Al3Cu3Ni in R3m / r2SCAN meta-GGA / lattice constant a: 2.696 Å / lattice constant c: 42.38 Å / density: 6.166 g/cm³ / mean distance to the nearest neighbour: 2.524 Å / shortest distance between two atoms: 2.467 Å